First-principles data

Formula	System	Method	Remark	log10 of the ratio of the uptake rate on Ru(0001) to that on SiO2 at 250 °C	log10 of the ratio of the uptake rate on Ru(0001) to that on SiO2 at 400 °C	log10 of the ratio of the uptake rate on Ru(0001) to that on SiO2 at 550 °C
bare Ru(0001) as against amorphous SiO2 with 4.1 × 10¹⁴ OH/cm²	initial uptake of TaCl5 with no inhibitor, precursor gas at 10 Pa	transition-state theory on optB88-vdW//r²SCAN+rVV10 (no better than guessing on published processes)	r2SCAN+rVV10 missed its lab check on sticking probabilities; first steps on ideal surfaces, not a film's selectivity; one patch of a glass that a learned potential made; the slab has a lower form; this approach missed its lab check on selectivity; uptake on Ru(0001) may be too high	0.0	0.1	0.2